Calculated properties

Crystal, Case, Theory, Remark, Result
OH-terminated α-cristobalite SiO2(101) with 4.9 single Si-OH groups per nm², "band of the symmetric N-H stretch of NH2 bonded to Hf and N (one mode per cell) at the reacting site after the step O-HfCl3* + N2H4 → O-HfCl2(NHNH2)* + HCl (earlier: HfCl4 binds at O-H and loses Cl as HCl), supercell cross-section 1.6 nm²", r2SCAN+rVV10, not checked against measurements; the product may have lower forms, infrared intensity per cell for polarization perpendicular to the surface 0.6 km/mol
H/Si(110) (H-capped everywhere but the reacting site), "band of the Si-H stretch of SiH bonded to three Si (2 modes per cell) at the reacting site after the step SiH2Cl2(g) → SiH2Cl* + Cl* (at two bonded surface atoms (bare Ge and bare Ge)), supercell cross-section 1.3 nm²", DFT-PBEsol, not checked against measurements; the product may have lower forms, infrared intensity per cell for polarization perpendicular to the surface 6.9 km/mol
H-passivated Ge(100)-2×1 surface made up of H–Ge–Ge–H dimers, "band of the bend of GeH bonded to three Ge (8 modes per cell) at the reacting site before the step Ge-H* + Hf(NMe2)4 → Ge-Hf(NMe2)3* + HNMe2, supercell cross-section 1.3 nm²", DFT-PBEsol, "not checked against measurements; rough, from few k-points", sum of the two in-plane components of the infrared intensity per cell 4400 km/mol
β-Si3N4(0001) with 6.0 NH2 and 6.0 NH per nm², "band of the antisymmetric N-C stretch of CH3 bonded to N (mixed with the rock of CH3 bonded to N; one mode per cell) at the reacting site after the step N-H* + HfCp(NMe2)3 → N-Hf(C5H5)(NMe2)2* + HNMe2, 1.5 nm² cell", DFT-PBEsol, "not checked against measurements; the product may have lower forms; rough, from few k-points", sum of the two in-plane components of the infrared intensity per cell 21 km/mol
AlN(10-10) surface with each top-layer Al capped by one NH2 and each top-layer N by one H, "band of the rock of CH3 bonded to C (mixed with the rock of CH2 bonded to C and N; the 3rd highest in wavenumber of 3 such; 2 modes per cell) at the reacting site after the step N-H* + Hf(NEtMe)4 → N-Hf(NEtMe)3* + HNEtMe, supercell cross-section 0.9 nm²", r2SCAN+rVV10, not checked against measurements; noisy force constants; the product may have lower forms, infrared intensity per cell for polarization perpendicular to the surface 2.5 km/mol